DFT results

Compound & Space group & Case & Theory & Remark & Result \\
\hline
Sc4SnTe3 & I4/mmm & - & r2SCAN+rVV10 & - & elongation of the equilibrium shape 1.04; flatness of the equilibrium shape 1; mean surface energy of the equilibrium shape 0.64 J/m²; formation energy of a 5 nm particle -1.050 eV per atom; sphericity of the equilibrium shape 0.83 \\
Sc4TiN5 & I4/mmm & - & r2SCAN & - & bulk modulus 226 GPa \\
Sn24Ge7SiO40 & P1 & - & r2SCANh & - & net magnetic moment 0.00 μB per atom \\
Ga4SnSb2Te & I-42m & calcium interstitial (Ca_i) & the study of a defect (r2SCAN+rVV10, against HSE06's band edges) & - & defect's formation energy in mid-gap, under the growth that favours it 2.70 eV; interstitial's formation energy in mid-gap, from its element -0.32 eV \\
Ag2HfSe2S & Cmc2_1 & - & r2SCAN+rVV10 & - & bulk modulus 40 GPa \\
Bi7Ga16CrS32 (bismuth gallium chromium sulfide) & I4 & - & r2SCAN & with spin-orbit coupling & energy above competing phases 21 meV/atom \\
K3SmSb2O6 & P-3m1 & - & the study of doping limits (r2SCAN, against HSE06's band edges) & - & n-type doping limit below the conduction-band bottom 0.52 eV; p-type doping limit above the valence-band top 0.96 eV \\
Ba7AgGa5Se15 (barium silver gallium selenide) & P31c & - & HSE06 & - & computed band gap 3.04 eV \\
Li4TaNb3O12 & R3 & Mo on Nb's site & r2SCAN, against HSE06's band edges & - & defect's donor level, below the conduction-band bottom 1.31 eV; defect's acceptor level, above the valence-band top 3.87 eV; defect's deepest level, from the nearer band edge 1.31 eV; peak of the defect's emission 2.66 eV; defect's classical barrier to capture 1.68 eV \\
Pt4Si & Cmmm & - & r2SCAN & - & shear modulus 70 GPa; Young's modulus 192 GPa \\
VNi6Ge (vanadium nickel germanide) & Fm-3m & ISPIN = 1 & r2SCAN & - & formation energy -0.16 eV per atom \\
In32BP31 & P-43m & - & r2SCANh & - & density 4.76 g/cm³; energy above competing phases 57 meV/atom \\
(101) intermetallic ScNb2Al4 surface & I4/mmm & - & PBEsol & - & work function 4.53 eV \\
(211) intermetallic NiCu3 surface & Pm-3m & ISPIN = 1 & r2SCAN & - & work function 4.66 eV \\
Sr8Pd23NbO32 (strontium palladium niobium oxide) & Imm2 & (100)-oriented surface & r2SCAN & - & surface energy 1.54 J/m² \\
BiIn24As7O56 & C2 & - & r2SCAN & - & formation energy -1.66 eV per atom \\
RbInTe (rubidium indium telluride) & Cmcm & - & r2SCAN+rVV10 & - & shear modulus 10 GPa; Young's modulus 27 GPa \\
Ca5Pb2HgBr16 (calcium lead mercury bromide) & Cm & ISPIN = 1 & HSEsol & - & computed least direct gap 3.23 eV; density 4.19 g/cm³ \\
CdZnGe2P4 & I-4 & - & HSE06 with spin-orbit coupling where it matters, at 300 K & - & density-of-states mass of the holes in HSE06 0.63 mₑ \\
LaV3O9 & P21/m & - & r2SCAN & - & volume 13.3 Å³ per atom \\
LiBiMgO4 (lithium bismuth magnesium oxide) & Imma & - & HSE06 & - & computed least direct gap 2.30 eV \\
RuCu2Zn5 & I4/mmm & (112) surface & r2SCAN & - & work function 4.48 eV \\
MgIrGe & Pnma & - & r2SCAN & - & volume 16.3 Å³ per atom \\
CaHgO2 (calcium mercury oxide) & R-3m & - & r2SCAN & - & density 6.56 g/cm³; energy above competing phases -110 meV/atom; cohesive energy 3.98 eV/atom \\
rutile tin dioxide & P4_2/mnm & - & r2SCAN & - & elongation of the equilibrium shape 1.3; flatness of the equilibrium shape 1; share of the equilibrium shape on its main form of face 34 %; mean surface energy of the equilibrium shape 1.56 J/m²; formation energy of a 5 nm particle -1.718 eV per atom; sphericity of the equilibrium shape 0.933 \\
Hf14ZrOsO32 (hafnium zirconium osmium oxide) & P1 & - & HSE06 & - & computed band gap 2.69 eV \\
TlMo6O17 & P-3m1 & - & r2SCAN & - & volume 15.6 Å³ per atom \\
Cd5OS4 & I-4 & - & a fit to the RPA's screening (on r2SCAN's bands) & - & inverse range of the screening 1.23 Å⁻¹ \\
Ta3Nb13 & Amm2 & - & r2SCAN & - & shear modulus 28 GPa; Young's modulus 79 GPa \\
LiGe2VO6 & C2/c & - & r2SCAN+U & - & formation energy -2.15 eV per atom \\
AgCuHgSnSe4 & I-4 & - & r2SCANh & - & computed least direct gap 0.28 eV; density 6.38 g/cm³; energy above competing phases 12 meV/atom \\
Li2Pd5Si (lithium palladium silicide) & Cmcm & - & r2SCAN & - & volume 13.9 Å³ per atom \\